Simulation summary

compound	space group	system	method	remark	result
Si-terminated HfSi(210) (lattice constants b < c < a) with adsorbed SiBr2Cl2	-	-	rev-vdW-DF2	this method missed its lab check	energy of adsorption (negative = exothermic) -0.84 eV; formation energy relative to HCl(g), SiH4(g), HBr(g) and H2(g) -3.90 eV
amorphous Ta2O5 with 4.7 OH/nm²	-	reaction [C4H9O3P]H* + Hf(NMe2)4 → [C4H9O3P]Hf(NMe2)3* + HNMe2 (Hf(NMe2)4 = tetrakis(dimethylamido)hafnium) at a full inhibitor layer of butylphosphonic acid (bound by BuPO3H2 + OH* → PC4H10O3* + H2O; 4.7 per nm²), less one molecule per cell,, supercell area of 1.27 nm²	r²SCAN+rVV10	not checked against measurements; one patch of a glass that a learned potential made; the reference layer relaxed to a lower form; the slab has a lower form	apparent activation energy relative to the separated reactants -0.90 eV; reaction barrier from the adsorbed state 0.00 eV; reaction energy to the adsorbed products, relative to the separated reactants -1.96 eV; reaction energy from the separated reactants to the separated products -1.37 eV
disilicon dinitride oxide (Si2N2O)	Cmc21	hydrogen–hydrogen defect pair (H_i–H_i), charge +1, spin 1/2, about C1 symmetry, nucleus: O with 2 Si at 1.62 to 1.63 Å, 2.42 Å from the atom with the most spin	DD-PBE0 on HSE06 geometries	this charge is never the stable one	a_iso(¹⁷O) -16.6 MHz; b(¹⁷O) in A∥ = a + 2b -4.00 MHz; eQV_zz/h at the ¹⁷O nucleus -5.34 MHz; integrated spin magnetization in the atom's Voronoi volume 0.021 electrons
Si-Cl hydrolysis (aq., NH3-assisted, Si(SiH3)3-Cl cluster for post-halogen-etch Si)	-	3 added explicit waters, c(etchant) = 1 mol/L, along the associative path	PBE0-D3(BJ)/SMD//B3LYP-D4	this method missed its lab check; no saddle was found, so a constrained structure stands in for it	first transition-state free energy referenced to the reactants at infinite separation (silicon–oxygen bond formation, 25 °C) 32.1 kJ mol⁻¹
gas-phase reaction MoCp(CO)2(NO) → Mo(CO)2(NO) + Cp	-	-	r²SCAN+rVV10//PBE0-D3(BJ)	not checked against measurements	Δ_rH(298 K) 479.2 kJ mol⁻¹
elementary step CH2CCC* → CH2C* + C2* on CoSi(100) with mixed Co/Si termination	-	-	rev-vdW-DF2	this method missed its lab check	reaction barrier measured from the adsorbed reactant 1.21 eV
germanium (Ge)	-	substitutional bromine impurity (Br_Ge), defect charge +1, concentration 1e20 cm⁻³, carrier-phonon scattering not included	HSE06 (partly with r²SCAN force constants) + T-matrix and Boltzmann transport	the same calculation in r2SCAN missed its lab check on dopants that give free carriers; rough, as its electronic state depends on the k-points; rough, as an atom is too loosely held to be harmonic	mean defect scattering rate of 0.5 THz phonons 0.16 ns⁻¹; mean defect scattering rate of 1 THz phonons 3.6 ns⁻¹; mean defect scattering rate of 1.5 THz phonons 150 ns⁻¹; mean defect scattering rate of 2 THz phonons 100 ns⁻¹; mean defect scattering rate of 3 THz phonons 89 ns⁻¹; mean defect scattering rate of 4 THz phonons 74 ns⁻¹
dissociation step *Si(CH3)2 → *SiCH3 + *CH3 on the (111) facet of Ir	-	-	harmonic transition-state theory on RPBE//rev-vdW-DF2	-	log₁₀ of the forward rate constant k_f (s⁻¹) at 200 °C 8.3; log₁₀ of the forward rate constant k_f (s⁻¹) at 300 °C 8.9; log₁₀ of the forward rate constant k_f (s⁻¹) at 400 °C 9.4; common logarithm of the rate constant of the back reaction in s⁻¹ per site, at 300 °C and unit coverages 5.6
Ca/Si co-substituted wurtzite GaN with cation-site fractions of 16.7% Ca and 16.7% Si	-	zero stress, single Ga32Ca8Si8N48 SQS, homogeneous polarization switching via the nonpolar h-BN-like phase	r2SCAN	not checked against measurements	ferroelectric switching barrier 419.4 meV per formula unit; energy difference between the reversed and initial states at fixed dopant positions -1.8 meV per formula unit; ½ΔP on switching, c-axis component 126.8 μC/cm2
otherwise clean Si(001)-(2×1) surface	-	band of the Ge-H stretch of GeH bonded to three Si (2 modes per cell) at the reacting site before the step H* + H* → H2(g) (at neighbouring atoms of two dimers in one row (Ge-H and Ge-H)), simulation cell of 2.4 nm²	PBEsol	-	mean bond length ⟨r⟩ of the stretching bonds 1.547 Å
boron nitride (BN)	F-43m	vacancy–vacancy defect pair (V_B–V_N), charge -1, spin 1/2, about Cs symmetry, nucleus: B with 4 N at 1.52 to 1.59 Å, 1.52 Å from the atom with the most spin, mean of 2 alike	r²SCAN on HSE06 geometries	in a test radical the isotropic part was over 25% off the all-electron value	isotropic ¹¹B hyperfine coupling constant -19.0 MHz; axial part b of the boron-11 hyperfine tensor (where A∥ = a + 2b) 2.64 MHz
bare tungsten(110)	-	reaction MoO2Cl2 → MoO2Cl2* (between the inhibitors) at a full inhibitor layer of butylphosphonic acid (bound by BuPO3H2 → PC4H10O3* + ½ H2; 5.4 per nm²), less one molecule per cell,, supercell area of 1.48 nm²	optB88-vdW//r²SCAN+rVV10	not checked against measurements; the adsorbed precursor is ionized, so this holds only at about one per cell; the inhibitors move aside, over an unknown barrier; the reference layer relaxed to a lower form; the top may be a constrained point on the way into the layer	reaction barrier from the adsorbed state 0.71 eV
amorphous SrTiO3	-	reaction Sr-O + H2O → Sr-OH + H-O of one molecule with one Sr-O bond, at one 2.59 Å bond picked as typical, with the attacked Sr bonded to 7 O, and the leaving O to 1 Ti and 3 Sr at angles of 106°, 110° and 118° to the bond	PBE0-D3(BJ) on r²SCAN+rVV10 geometries	barely checked against measurements; a learned potential made the glass; other bonds change too; probably about 0.2 eV too low, to judge by coupled cluster on molecules; the search is unsure in glasses with a metal; the attacked bond doesn't fully break	transition state energy E_TS (referenced to the free gas and pristine glass) 0.19 eV; ΔE‡ relative to the molecule's lowest minimum beside the bond 0.40 eV
polar orthorhombic (Pca21) ZrO2 with Mg on 3.12% of the cation sites and compensating vacancies on 1.56% of the O sites	-	(111)-oriented film at 0% epitaxial strain, biaxial, one Zr31MgO63 special quasirandom structure, uniform switching through the t-phase	r2SCAN	not checked against measurements	ferroelectric switching barrier 31.2 meV per formula unit; energy difference between the reversed and initial states at fixed dopant positions 8.1 meV per formula unit; ½ΔP on switching, c-axis component 47.2 μC/cm2
two-Si-backed N dangling-bond trap near the Si4O5N2-on-Si(001) interface	-	4.6 Å into the amorphous Si4O5N2 from interface 2, total charge 0, reaction: N-H → bare N + H on a nearby anion	RPBE + transition-state theory with a kT/h prefactor	one path at one site in one model; not checked against measurements	lg(k_f/s⁻¹), ZPE-corrected, at 125 °C -18.8; lg(k_f/s⁻¹), ZPE-corrected, at 400 °C -5.6; log10 of the ZPE-corrected reverse rate constant in s⁻¹ at 125 °C 8.1; log10 of the ZPE-corrected reverse rate constant in s⁻¹ at 400 °C 10.3
pair of neutral Y and Os atoms in vacuum	-	pair energy minus the sum of the isolated-atom energies, lowest state found	scalar-relativistic Hartree-Fock	not checked against measurements	interaction energy at a separation of 0.35 Å 10012.2 eV; interaction energy at a separation of 0.4 Å 6887.0 eV; interaction energy at a separation of 0.45 Å 4840.3 eV; interaction energy at a separation of 0.5 Å 3421.5 eV; interaction energy at a separation of 0.6 Å 1812.6 eV; interaction energy at a separation of 0.7 Å 1041.6 eV